First-principles data

We ran LDA on Al2TeO6 (P-31m, trigonal) ((11-20) in-plane biaxial strain of +1.5%) and found that its calculated minimum direct band gap is 1.740 eV.